formula, case, functional, remark, CBM depth below vacuum [eV]
ordered In₀.₅Ga₀.₅S, "two-dimensional structure, bilayer, one layer rotated by 180°, S directly above Ga", HSE06@PBE, doubtful, 4.0
SnS2, "sheet, two layers, turned 180°, S over S", r²SCAN+D3(BJ), -, 5.2
WSeTe, "two-dimensional structure, bilayer, one layer rotated by 180°, Te directly above Se", DFT-LDA, doubtful, 4.8
WS2, "sheet, two layers, turned 180°, S over W", PBE+D3(BJ), -, 3.9